DFT results

formula & space group & system & theory & remark & result \\
\hline
β-phase Si3N4 (0001) surface with areal densities of 6.0 NH2/nm² and 6.0 NH/nm² & - & band of the symmetric N-H stretch of weakly hydrogen-bonded NH2 bonded to Si (3 modes per cell) at the reacting site before the step N-H* + Mo(NtBu)2(NMe2)2 → N-Mo(NtBu)2(NMe2)* + HNMe2, 1.5 nm² cell & DFT-PBEsol & such values missed their lab check in r2SCAN+rVV10 & harmonic wavenumber (intensity-weighted mean) 3366 cm-1 \\
reaction SiHI3* → SiHI2* + I* on Ni-terminated δ-Ni2Si(100) (axes b < a < c) precovered with 15.3 Si per nm² & - & 1.05 nm² cell & harmonic transition-state theory on rev-vdW-DF2 & this method missed its lab check on clean surfaces' barriers & log10 of the forward rate constant in s⁻¹ (200 °C) 8.5; log10 of the forward rate constant in s⁻¹ (300 °C) 9.2; log10 of the forward rate constant in s⁻¹ (400 °C) 9.7; log10 of the backward rate constant in s⁻¹ (300 °C, per site at unit coverages) -0.9; log10 of the reaction probability per collision from the gas (300 °C) -1.9 \\
cuprite (dicopper oxide) & - & Cl substitutional on O paired with a Cl substitutional on O (ClO–ClO), charge 0, atom: Cu with 1 O at 2.03 Å, 1 Cl at 2.22 Å and 4 Cu at 2.41 to 2.49 Å, part of the defect & PBEsol ΔSCF on r2SCAN geometries & such values missed their lab check, which had only other elements & core-level Cu 2p binding-energy shift (relative to the perfect crystal) 0.10 eV \\
orthorhombic Hf0.5Zr0.5O2 between TiN(111) electrodes with 5.6 more O per nm² & - & O atom (bonded to 2 Hf at 2.11 to 2.33 Å, 1 Zr at 2.21 Å and 1 La at 2.36 Å; bonded to the added La; 4.1 Å into the orthorhombic Hf0.5Zr0.5O2 from the electrode's outer plane that the polarization points away from) at La on Zr's site (2.9 Å into the orthorhombic Hf0.5Zr0.5O2 from the electrode's outer plane that the polarization points away from) in a stack & LAK ΔSCF on r2SCAN geometries & atoms' shifts narrowly missed their lab check; one small model of the interface; the oxide has a head-to-head domain wall; the shift's zero is unsure by a few tenths of an eV & core-level O 1s binding-energy shift (relative to the mean line 3 to 5.5 Å from the metal in the orthorhombic Hf0.5Zr0.5O2 without the defect) -0.44 eV \\
reaction MoH2Cp2* → MoH2(cyclo[CCHCHCHCH])(Cp)* + H* on Si-terminated tetragonal MoSi2(112) precovered with 3.0 (Cp) per nm² & - & 1.65 nm² cell & harmonic transition-state theory on RPBE//rev-vdW-DF2 & the search may have missed a lower arrangement of the layer; may be too fast, as any rise to the separated fragments isn't counted; the reactant is unbound in this method, so this means little & log10 of the forward rate constant in s⁻¹ (200 °C) -3.8; log10 of the forward rate constant in s⁻¹ (300 °C) -1.0; log10 of the forward rate constant in s⁻¹ (400 °C) 1.0 \\
a-InGaO (In:Ga = 1:5) & - & O atom (bonded to 1 In and 3 Ga; to 3 Ga without the defect; 2.55 Å from the defect) at an O vacancy holding two H (charge +2; as one H on metal and a hydroxyl; the missing O was bonded to 1 In and 2 Ga; nearest metals Ga at 1.8 Å, Ga at 1.9 Å, In at 2.3 Å, Ga at 3.1 Å and Ga at 3.3 Å) & DFT-r2SCAN & not checked against measurements; a learned potential made the glass; without the cell's charged background, about 0.2 eV higher per unit of positive charge; with the core hole its sign may differ & initial-state O 1s binding-energy shift (relative to its element's mean in the defect-free film) 0.27 eV; initial-state O 1s binding-energy shift (relative to the same atom without the defect) 0.44 eV \\
amorphous In-Zn oxide (In:Zn = 5:1) & - & O atom (of a hydroxyl; neighbours In at 2.17 Å (which has 6 O), In at 2.25 Å (6 O), In at 2.25 Å (5 O); H at 0.987 Å; 0.99 Å from the defect) at interstitial H (charge +1; as a hydroxyl; nearest metals In at 2.6 Å, In at 2.7 Å, In at 2.7 Å, In at 2.8 Å and In at 2.8 Å), 1 eV broadening, energy scale calibrated to ZnO's measured peak & r2SCAN with half a core hole & such values missed their lab check; a learned potential made the glass & onset of the O K-edge absorption (where the cross-section reaches 0.25 Mb) 533.75 eV; centroid of the O K-edge absorption (over 528 to 548 eV) 539.88 eV; peak energy of the O K-edge absorption (1st of 2 peaks) 535.4 eV; peak energy of the O K-edge absorption (2nd of 2 peaks) 539.5 eV \\
NH3* + Br* ⟶ NH2* + HBr* on the Al-terminated (110) slab of ZrAl3 in the D0₂₃ structure & - & - & rev-vdW-DF2 & - & N-H distance in the transition state (breaking bond) 1.69 Å; H-Br distance in the transition state (forming bond) 1.55 Å; magnitude of the transition state's imaginary frequency (rigid slab) 351 cm-1; net Bader charge on the adsorbate in the transition state -0.85 e; zero-point correction to the forward barrier -0.16 eV \\
α-AlF3 (01-12) surface with one additional AlF3 unit on it & - & ligand transfer F* + AlCl3 → Cl* + AlFCl2, which hands Cl to the added Al atom (originally bonded to 5 F), 1.92 nm² cell & HSE06-D3(BJ)//r2SCAN+rVV10 & not checked against measurements & energy of the most strongly bound state found (relative to the separated reactants) -2.68 eV; reaction energy (from the most strongly bound state found to the separated products) 2.75 eV \\
α-cristobalite SiO2(101) with 4.9 single silanols per nm² & - & band of the O-H stretch of hydrogen-bonded OH2 bonded to La (one mode per cell) at the reacting site after the step La-O-H* + Hf(NMe2)4 → La-O-Hf(NMe2)3* + HNMe2 (earlier: LaCp3 binds at O-H and loses Cp as CpH, then H2O replaces the grafted group's Cp with OH, releasing CpH (twice)), 1.6 nm² cell & rev-vdW-DF2 & such values missed their lab check in r2SCAN+rVV10; other bonds also changed, which the equation doesn't show; the product may have lower forms & harmonic wavenumber 3068 cm-1 \\
Ge(001) 2×1 surface without co-adsorbates & - & reaction Al(CH3)2* → AlCH3* + CH3* (decomposition of an adsorbed fragment; the group's CH3 moves to a surface Ge atom that is three or more bonds from its site, and its Al atom bonds to a surface Ge atom that is two bonds from its site) at the two atoms of one dimer (Ge-Al(CH3)2 and Ge-CH3), 2.56 nm² cell & rev-vdW-DF2//r2SCAN+rVV10 & not checked against measurements; a state with two lone dangling bonds may have a lower, spin-polarized form & reaction energy 0.22 eV \\
O_i in a-In-Ga-O (In:Ga = 1:1) & - & charge 0, as a peroxide ion, with O bonded to In at 2.26 Å, In at 2.31 Å, In at 2.41 Å, and O bonded to In at 2.16 Å, In at 2.30 Å & DFT-r2SCAN & a learned potential made the glass & O-O bond length 1.465 Å; highest harmonic wavenumber of the defect's atoms, with the host held 908 cm-1; mean Bader charge of that O -0.71 e \\
Sc/P-codoped Hf0.5Zr0.5O2 in the antipolar Pbca phase, 9.38 cation% Sc and 9.38 cation% P & - & stress-free, one quasi-random Hf13Zr13Sc3P3O64 cell & HSE06 on r2SCAN+rVV10 geometries & not checked against measurements & energy relative to the polar Pca21 phase 61.7 meV per formula unit \\
clean Mo(110) surface & - & band of the symmetric stretch of H bonded to Mo and Si (mixed with the antisymmetric stretch of H bonded to Mo and Si; one mode per cell) at the reacting site after the step SiH2Cl* → SiH2* + Cl* (earlier: SiH2Cl2 dissociates at its bond to Cl), 1.1 nm² cell & rev-vdW-DF2 & such values missed their lab check in r2SCAN+rVV10; the product may have lower forms & harmonic wavenumber 1525 cm-1 \\
a-InZnO (In:Zn = 1:2) & - & O atom (bonded to 1 In and 3 Zn at 1.96 to 2.23 Å), defect-free, quenched sample 5 & HSE06 on r2SCAN geometries & such values missed their lab check; a learned potential made the glass & quadrupole coupling C_Q of ¹⁷O 3.91 MHz \\
polar o-HfO2 co-doped on the cation sublattice with Sc (6.25%) and W (3.12%) & - & stress-free, one quasi-random Hf29Sc2WO64 cell & HSE06 on r2SCAN+rVV10 geometries & not checked against measurements & calculated band gap (counting any defect levels) 3.94 eV \\
an extra In atom in densified amorphous SiO2 & - & charge +1, Fermi level at mid-gap, mean over cells' lowest sites & r2SCAN+rVV10 on r2SCAN geometries & not checked against measurements; the glass is a bond-switching model & solution energy (against bulk In) 0.34 eV; solution energy (against a free In atom) -2.30 eV \\
reaction Mo((CH3)3CN)2(HN(CH3)2)(NH)* → Mo((CH3)3CN)2(NH)* + HN(CH3)2* on Mo/N-terminated β-Mo2N(001) & - & - & harmonic transition-state theory on rev-vdW-DF2 & this method missed its lab check on barriers & log10 of the forward rate constant in s⁻¹ (200 °C) 8.9; log10 of the forward rate constant in s⁻¹ (300 °C) 9.6; log10 of the forward rate constant in s⁻¹ (400 °C) 10.1 \\
an adatom of Al on free-standing monolayer GeS (puckered) & - & - & r2SCAN+rVV10 & the same atoms are lower as another defect; not checked against measurements & binding energy of the free neutral atom to the sheet (positive if bound) 1.91 eV \\
GaAs:Ca (F-43m, [Ca] = 1.4×10²¹ cm⁻³, 6.25% of the Ga sublattice) & - & periodic array of neutral dopants, at the undoped r2SCAN lattice, no spin-orbit coupling & HSE06 on r2SCAN geometries & not checked against measurements & number of free holes per dopant 1; calculated band gap of the undoped host 1.300 eV \\
TiC & Fm-3m & Fe migration by the vacancy mechanism, on Ti's site, paired with a vacancy of Ti & RPBE on r2SCAN geometries & not checked against measurements & solute-vacancy binding energy (positive if they attract) 0.74 eV \\
substitutional C on the Si site near the interface of SiO2 on the polar faces of 4H-SiC, model 3 & - & 1.6 Å into the 4H-SiC from interface 2, the C face, (000-1), of 4H-SiC against SiO2, at a site bonded to 4 C & DFT-r2SCAN & one site in one model; a metastable level in HSE06; includes a wider rearrangement of the stack; the same calculation in HSE06 missed its lab check & transition level above valence band of 4H-SiC (-1/-2) 2.57 eV \\
alpha-Al2O3 & R-3c & C on O's site next to Zr on Al's site, charge +1, atom: O with 3 Al at 1.81 to 2.11 Å and 1 Zr at 1.98 Å, 2.0 Å from the defect & HSE06 ΔSCF on r2SCAN geometries & such values missed their lab check & core-level O 1s binding-energy shift (relative to the perfect crystal) 0.24 eV \\
AlN(0001) with every top Al capped, three quarters by NH2 and one quarter by NH3 & - & recoil ejection of Al(NH2) from the surface, kick along the outward normal to the group Al(NH2) as a whole, which has 3 Al-N bonds to the surface and whose Al lies 2.42 Å below the highest atom, 1.00 nm² cell at 0 K, one trajectory after a recoil of 13.92 eV, the departing fragment being the kicked atoms with any ligands that hung on them, less any that have broken away & r2SCAN molecular dynamics & may be off, as the trajectory didn't conserve energy well & rise of the departing fragment (at 6.83 fs) 0.53 Å; rise of the departing fragment (at 13.69 fs) 1.01 Å; rise of the departing fragment (at 22.43 fs) 1.51 Å; rise of the departing fragment (at 34.38 fs) 2.02 Å; rise of the departing fragment (at 50.88 fs) 2.51 Å; rise of the departing fragment (at 73.38 fs) 3.02 Å \\
dissociation of adsorbed CH3CCHC into CH2CCHC* and H* on Al-terminated Ni2Al3(10-11) & - & - & rev-vdW-DF2 & not checked against measurements & reaction energy (each species adsorbed separately) 0.18 eV \\
zinc-blende gallium(III) phosphide & No. 216 & Cr substitutional on Ga (CrGa), charge -1, 4 unpaired electrons, no free-carrier scattering, 1e20 defects/cm³, 300 K, relaxation-time approximation & r2SCAN + T-matrix and Boltzmann transport & this method missed its lab check on dopants that give free carriers; the defect's scattering is probably a little low; leaves out scattering by the defect's spin or reorientation; rough, as its electronic state depends on the k-points & phonon frequency (below which 50% of the heat is carried) 2.9 THz; phonon mean free path (below which 50% of the heat is carried) 63 nm \\
zirconium(IV) sulfide & No. 164 & 1T polytype, in shear on (0001) along [-1100], other stresses relaxed & r2SCAN+rVV10 & the indices depend on the axes' setting, which may be turned 180° about c from the usual one & shortest Zr-S distance (among the unstrained crystal's neighbours, at the highest stress) 2.56 Å; longest Zr-S distance (among the unstrained crystal's neighbours, at the highest stress) 2.57 Å \\
silicon cluster Si(SiH3)2(OH)-H: Si-H cleavage by aqueous HF with H3O⁺ & - & 3 further explicit waters, etchant at 1 mol/L, its parts already together, associative path & PBE0-D3(BJ)/SMD//B3LYP-D4 & this method missed its lab check; the change with temperature is unreliable & log10 of the Eyring rate per bond in s⁻¹ (80 °C, 1 mol/L of preassociated etchant) 2.0 \\
In diffusion along the coincidence-site-lattice interface between Rh(111) and O-terminated α-quartz SiO2(0001) & - & matched at 13:4 surface cells, rotated by 13.9°, SiO2 strained by -1.5% and -1.5% & RPBE & the same calculation in r2SCAN missed its lab check; an idealized interface; metastable, as the host can rebuild around the defect; may depend on the cell's width & activation energy including any defect formation (along [-101]) 2.54 eV; activation energy including any defect formation (along [1-21]) 2.54 eV; activation energy in the easiest direction minus the bulk's -0.63 eV; activation energy in the easiest direction minus the bulk's, plus the segregation energy -2.08 eV \\
MgCp2 adsorbed on fluorinated anatase TiO2(101), with 5.2 terminal F and 5.2 bridging F per nm² & - & coverage 0.86 per nm², intact & r2SCAN+rVV10 & not checked against measurements; partly dissociated, with a bond stretched by over 18%; the gap nearly closes, so it's sensitive to the cell and method & adsorption energy (negative if bound) -1.34 eV \\
N2H4* → NH2NH* + H* on Ru(0001) precovered with 9.8 CO/nm² & - & 1.02 nm² cell & harmonic transition-state theory on r2SCAN+rVV10//rev-vdW-DF2 & the same calculation in rev-vdW-DF2 missed its lab check on clean surfaces' barriers & log10 of the forward rate constant in s⁻¹ (200 °C) 2.0; log10 of the forward rate constant in s⁻¹ (300 °C) 4.0; log10 of the forward rate constant in s⁻¹ (400 °C) 5.4; log10 of the backward rate constant in s⁻¹ (300 °C, per site at unit coverages) -1.4 \\
cassiterite (stannic oxide) & - & Bi substitutional on Sn (BiSn), net spin 1 μB at charge 0 and 0 μB at charge -1 & HISS & such values missed their lab check & vertical emission energy if radiative (electron capture at charge 0) 0.05 eV; vertical photoionization energy (electron release from charge -1) 1.92 eV; vertical emission energy if radiative (hole capture at charge -1) 2.13 eV; vertical photoionization energy (hole release from charge 0) 4.00 eV \\